Simulation summary

At the DFT (PBEsol) level, Ru3TiSc2Si3 in Amm2, orthorhombic shows an electronic DOS in a window of about ±0.2 eV centered on the Fermi energy of 0.369 states/eV per atom, a VRH shear modulus G of 101.8 GPa, a VRH Young's modulus of 258.0 GPa, a Poisson's ratio (Voigt–Reuss–Hill average) of 0.267, a polycrystalline longitudinal sound velocity of 6.955 km s⁻¹ and a S-wave velocity of the polycrystalline material of 3.924 km s⁻¹.
At the DFT (PBEsol) level, Zn4Cu3Au in P4/mmm, tetragonal shows an incompressibility of 138 GPa.
At the Stillinger-Weber (force field) level, ordered Hg0.75Zn0.25Te in Amm2, orthorhombic (under 2 GPa pressure) shows an atomic volume of 31.0 Å^3/atom.
At the r2SCAN-L level, RhZnTlI6 in P312, trigonal shows a me* of 0.82 m₀.
According to DFT (PBEsol), Fr6O2IBr in P-6m2, hexagonal has a me* of 0.25 m₀.
According to r2SCAN meta-GGA, InCu3 in I4/mmm, tetragonal has a lowest zone-center optical phonon frequency (negative if imaginary) of 109.4 1/cm.
At the DFT (PBEsol) level, Nb3MoV8 in P-4m2 shows a polycrystalline longitudinal sound velocity of 6.037 km s⁻¹, a S-wave velocity of the polycrystalline material of 2.542 km s⁻¹ and an elastic-constant Debye temperature TD of 350.8 K.
According to WC, AlZnY2 in Amm2, orthorhombic has a calculated energy band gap of 0.00 eV.
At the SOGGA level, CuIn2SbSe2 in I-4m2 shows an E_form of -0.20 eV atom⁻¹.
At the r2SCAN meta-GGA level, InAuTe2 in P1, triclinic shows a lattice constant a of 4.698 Å, a b-axis length of 7.432 Å, a unit-cell parameter c of 7.594 Å, a ρ of 7.223 g/cc, an average nearest-neighbor distance ⟨dNN⟩ of 2.689 Å and a shortest In nearest-neighbour distance of 2.822 Å.
At the SOGGA11 level, half-Heusler TiPtGe in F-43m (+2% uniaxial strain along [001]) (remark: without LO-TO splitting) shows an ω_max(Γ) of 248 1/cm.
At the r2SCAN meta-GGA level, ordered Mg0.25Cd0.75O in P-43m, cubic (uniaxial strain ∥ [110]: -1.5%) shows an atomic volume of 15.0 Å^3/atom.